DFT results

| Crystal | Symmetry | Case | Theory | Work function Φ [eV] |
|---|---|---|---|---|
| CuZr2 | C2/m, No. 12 | (110) surface, 6.0 Å film | r2SCAN+D3(BJ)-ATM | 3.37 |